Computed values

H (No. 205), external pressure of 3 GPa; HSE06+D3; mean nearest-neighbour distance 0.742 Å; smallest first-neighbour distance of hydrogen 0.742 Å; d_max from H to its first coordination shell 0.742 Å
Au3AgBi2 (No. 139); DFT-HSE06; electronic DOS in a window of about ±0.2 eV centered on the Fermi energy 0.335 states/eV per atom
Cs3KLi2P2 (No. 6), sheared by +1.12% between the [001] and [010] axes; DFT-r2SCAN; mean nearest-neighbour distance 2.999 Å; smallest first-neighbour distance of cesium 3.575 Å; d_max from Cs to its first coordination shell 4.641 Å
MgCdZn2Te4 (No. 111); DFT-PBEsol; θD from the mean sound velocity 192.1 K
Hf3VAl2C2 (No. 156); OFR2; E_form -0.7 eV per atom
Ta2VCN2 (No. 40); DFT-r2SCAN; E_form -0.9 eV per atom
CsGaSe2 (No. 15), external pressure of 2 GPa; DFT-HSE06; calculated energy band gap 3.5 eV
Rb2Pt3Se4 (No. 69); DFT-PBEsol; harmonic mean of the directional hole effective masses 0.645 m0; Voigt–Reuss–Hill shear modulus 7.97 GPa; VRH-averaged elastic modulus E 21.36 GPa; Poisson's ratio νH in the Hill approximation 0.340; polycrystalline longitudinal sound velocity 2.118 km/s
GaIn4As3P2 (No. 160); DFT-PBEsol; Voigt–Reuss–Hill shear modulus 29.66 GPa; VRH-averaged elastic modulus E 76.58 GPa; second-order elastic constant C11 104.2 GPa; second-order elastic constant C12 41.28 GPa; second-order elastic constant C13 35.17 GPa; second-order elastic constant C33 118.5 GPa
TiRuAl (No. 63); DFT-r2SCAN; theoretical density 6.420 g/cm3; mean nearest-neighbour distance 2.585 Å; lattice constant a 4.103 Å; b lattice parameter 8.501 Å; c 5.219 Å; average distance from the Ti site to its 15 nearest neighbors 2.973 Å
α-WO3 (No. 129); r²SCAN+rVV10; E_form -2.3 eV per atom; vs experiment: WO3 (P21/c): formation enthalpy -201.45 kcal/mol (298 K, yellow form)
Sr2LaFeO6 (No. 225); DFT-PBEsol (remark: not the ground state; without LO-TO splitting); highest phonon wavenumber at q = 0 (without LO–TO splitting) 758 cm⁻¹
KCa2TaO5 (Immm); DFT-r2SCAN; theoretical density 4.887 g/cm3; mean nearest-neighbour distance 2.157 Å; lattice constant a 3.955 Å; b lattice parameter 5.954 Å; c 10.97 Å; average distance from the K site to its 10 nearest neighbors 2.969 Å
WNi3Cu2 (No. 123); DFT-r2SCAN; basal-plane ρe-ph at 300 K 13.81 micro-ohm cm; phonon resistivity ρph parallel to c at T = 300 K 13.96 micro-ohm cm; EPC constant λ 0.302; electron MFP at 300 K 8.005 nm
cinnabar CdTe (No. 152), under biaxial strain of +2.4% in the (10-10) plane; Stillinger-Weber (force field); E_strained − E_unstrained 4.421 meV per atom; average in-plane stress (σxx + σyy)/2 (tensile > 0) 0.926 GPa
Mn2FePb (No. 123); DFT (LDA) (remark: doubtful: it relaxed to a cell whose proportions differ from the given one's by over 8%); electronic DOS in a window of about ±0.4 eV centered on the Fermi energy 1.084 states/eV per atom; spin polarization near EF 12.60 %; maximum site-projected spin moment 2.060 μB